| Crystal | System | Theory | Remark | Reaction threshold energy from thermochemistry at 0 K [eV] |
|---|---|---|---|---|
| gas-phase ion-pair formation e⁻ + In(O)Me → InMe⁺ + O⁻ + e⁻ | - | PBE0-D3(BJ)//ωB97X-D3(BJ) | not checked against measurements | 9.21 |
| gas-phase ion-pair formation e⁻ + n-C3F7 → CF3CF2CF⁺ (rearranged) + F⁻ + e⁻ | parent molecule: heptafluoropropyl radical | ωB97M-V//ωB97X-D3(BJ) | not checked against measurements | 10.48 |
| gas-phase dissociative ionization e⁻ + HfCpCl2 → HfCpCl + Cl⁺ + 2 e⁻ | - | ωB97M-V//ωB97X-D3(BJ) | not checked against measurements; a ground state's spin is unsure; spin-contaminated | 18.16 |
| electron-impact cracking of CoHCl gas to CoH⁺ + Cl + 2e⁻ | - | B2GP-PLYP-D3(BJ)//ωB97X-D3(BJ) | not checked against measurements | 11.96 |
| dissociative electron attachment to gas-phase TeHI yielding TeI⁻ + H | - | CCSD(T)//ωB97X-D3(BJ) | not checked against measurements | 0.15 |
| dissociative electron attachment to gas-phase SnClI yielding SnI⁻ + Cl | - | r2SCAN-D4//ωB97X-D3(BJ) | not checked against measurements | 2.27 |
| dissociative electron capture by gaseous CFBr2 to give CFBr + Br⁻ | - | r2SCAN-D4//ωB97X-D3(BJ) | not checked against measurements | -1.13 |
| electron-impact ion-pair formation from gas-phase CCl3I giving CCl2I⁺ and Cl⁻ | - | CCSD(T)//ωB97X-D3(BJ) | not checked against measurements | 7.15 |
| dissociative electron capture by gaseous COCl2 to give ClCO + Cl⁻ | - | B2GP-PLYP-D3(BJ)//ωB97X-D3(BJ) | not checked against measurements | -0.34 |
| process CF3CN(g) + e⁻ → CF2CN(g) + F⁺(g) + 2e⁻ | parent molecule: trifluoroacetonitrile | B2GP-PLYP-D3(BJ)//ωB97X-D3(BJ) | this method's mean absolute error is over its lab check's limit | 22.33 |
| the gas-phase ion-pair formation e⁻ + Me2SO → CH3SO⁻ + CH3⁺ + e⁻ | parent molecule: dimethyl sulfoxide | ωB97M-V//ωB97X-D3(BJ) | not checked against measurements | 10.99 |
| the gas-phase ion-pair formation e⁻ + N2H → NH⁻ + N⁺ + e⁻ | parent molecule: diazenyl radical | PBE0-D3(BJ)//ωB97X-D3(BJ) | not checked against measurements; the neutral has a lower form | 20.50 |
| the gas-phase dissociative ionization e⁻ + Ga(SH)3 → Ga(SH)2 + SH⁺ + 2 e⁻ | - | r2SCAN-D4//ωB97X-D3(BJ) | not checked against measurements | 13.73 |
| dissociative attachment (e + GeBr → Ge⁻ + Br, gas phase) | - | B2GP-PLYP-D3(BJ)//ωB97X-D3(BJ) | not checked against measurements | 2.35 |
| the gas-phase dissociative ionization e⁻ + Hf(NMe2)(OH) → Hf(OH)⁺ + NMe2 + 2 e⁻ | - | r2SCAN-D4//ωB97X-D3(BJ) | not checked against measurements | 10.01 |
| OH⁻ formation from gaseous HfCl2(OH)2 by electron-induced ion-pair dissociation, leaving HfCl2(OH)⁺ | - | r2SCAN-D4//ωB97X-D3(BJ) | not checked against measurements | 11.37 |